{"formula": "magnesium cadmium zinc telluride (MgCdZn2Te4)", "sg": "I-4", "case": "temperature: 300", "xc": "r2SCAN", "lattice thermal conductivity in its best direction at 300 K by the Boltzmann equation in r2SCAN [W/(m K)]": 7.16, "mean lattice thermal conductivity with one isotope of each element at 300 K by the Boltzmann equation in r2SCAN [W/(m K)]": 7.17, "share of the heat-carrying phonons' scattering that is by four-phonon collisions at 300 K by the Boltzmann equation in r2SCAN [%]": 18.3, "free path beyond which half of the heat is carried at 300 K by the Boltzmann equation in r2SCAN [nm]": 198.9, "lattice thermal conductivity along a at 300 K by the Boltzmann equation in r2SCAN [W/(m K)]": 7.16, "lattice thermal conductivity along b at 300 K by the Boltzmann equation in r2SCAN [W/(m K)]": 7.16}
{"formula": "Ge3O8Sr2", "sg": "P21/c", "xc": "r2SCAN0, of the electrons alone, at long wavelengths", "birefringence": 0.039, "refractive index": 1.648}
{"formula": "barium zinc oxide (Ba3ZnO4)", "sg": "R-3c", "case": "(0001) surface plane", "xc": "r2SCAN", "remark": "may be polar", "surface energy [J/m2]": 0.75}
{"formula": "Br2Ca6IN3", "sg": "P-3m1", "xc": "r2SCAN", "lattice thermal conductivity in its best direction at 300 K by the Boltzmann equation in r2SCAN [W/(m K)]": 5.31}
{"formula": "AgCo4GaSe8", "sg": "F-43m", "xc": "r2SCAN", "bulk modulus [GPa]": 92}
{"formula": "ScNi2", "sg": "Fd-3m", "xc": "r2SCAN", "bulk modulus [GPa]": 156}
{"formula": "potassium scandium niobium oxide (K3ScNb2O8)", "sg": "P-3m1", "xc": "r2SCAN", "net moment [μB/atom]": 0.00}
{"formula": "rhombohedral Bi2Te3", "sg": "R-3m", "xc": "r2SCAN with the gap of HSE06, with independent particles", "film's extinction coefficient k at 193 nm": 0.97, "film's refractive index n at 193 nm": 1.12}